Simulation summary

trigonal Ti4CBi2N (#164)
functional: r2SCAN
density of states at the Fermi energy including spin-orbit interaction: 0.64 per eV per atom

tetragonal Sr2Au4Ga3Si (#115)
functional: r2SCAN
density of states at the Fermi energy including spin-orbit interaction: 0.38 per eV per atom